DFT results

tetragonal LaNiSn2Zn [P4/nmm, no. 129]; r²SCAN; plasma frequency: 4.07 eV; rms Fermi velocity: 6.18 ×10⁵ m/s; resistivity times mean free path: 19.7 ×10⁻¹⁶ Ω m²; lowest plasma frequency: 2.62 eV; highest plasma frequency: 4.62 eV; resistivity times mean free path along best axis: 15.7 ×10⁻¹⁶ Ω m²
rhombohedral Ag6F12Hf [R-3, no. 148]; r²SCAN; plasma frequency: 0.52 eV; rms Fermi velocity: 0.55 ×10⁵ m/s; resistivity times mean free path: 108 ×10⁻¹⁶ Ω m²; lowest plasma frequency: 0.37 eV; highest plasma frequency: 0.58 eV; resistivity times mean free path along best axis: 89.0 ×10⁻¹⁶ Ω m²
monoclinic CGdSi2W2Y [Cm, no. 8]; r²SCAN; plasma frequency: 2.37 eV; rms Fermi velocity: 3.73 ×10⁵ m/s; resistivity times mean free path: 37.3 ×10⁻¹⁶ Ω m²; lowest plasma frequency: 2.26 eV; highest plasma frequency: 2.49 eV; resistivity times mean free path along best axis: 32.7 ×10⁻¹⁶ Ω m²
tetragonal Pt9Y2Zr [P4/mmm, no. 123]; r²SCAN; plasma frequency: 3.99 eV; rms Fermi velocity: 4.44 ×10⁵ m/s; resistivity times mean free path: 15.8 ×10⁻¹⁶ Ω m²; lowest plasma frequency: 3.82 eV; highest plasma frequency: 4.08 eV; resistivity times mean free path along best axis: 15.1 ×10⁻¹⁶ Ω m²
Ca2Pt7CuP3 [I-4m2]; r²SCAN; plasma frequency: 2.93 eV; rms Fermi velocity: 4.34 ×10⁵ m/s; resistivity times mean free path: 26.4 ×10⁻¹⁶ Ω m²; lowest plasma frequency: 1.58 eV; highest plasma frequency: 3.41 eV; resistivity times mean free path along best axis: 19.8 ×10⁻¹⁶ Ω m²
Y2Rh4Ga3 [Cmce]; r²SCAN; plasma frequency: 2.54 eV; rms Fermi velocity: 3.65 ×10⁵ m/s; resistivity times mean free path: 29.2 ×10⁻¹⁶ Ω m²; lowest plasma frequency: 1.84 eV; highest plasma frequency: 3.30 eV; resistivity times mean free path along best axis: 18.3 ×10⁻¹⁶ Ω m²
orthorhombic AgCuSn [Immm, no. 71]; r²SCAN; plasma frequency: 6.95 eV; rms Fermi velocity: 9.60 ×10⁵ m/s; resistivity times mean free path: 10.5 ×10⁻¹⁶ Ω m²; lowest plasma frequency: 6.67 eV; highest plasma frequency: 7.46 eV; resistivity times mean free path along best axis: 8.98 ×10⁻¹⁶ Ω m²
monoclinic CrNi3O16P4 [Pm, no. 6]; r2SCAN+U; plasma frequency: 0.37 eV; rms Fermi velocity: 0.92 ×10⁵ m/s; resistivity times mean free path: 376 ×10⁻¹⁶ Ω m²; lowest plasma frequency: 0.21 eV; highest plasma frequency: 0.50 eV; resistivity times mean free path along best axis: 224 ×10⁻¹⁶ Ω m²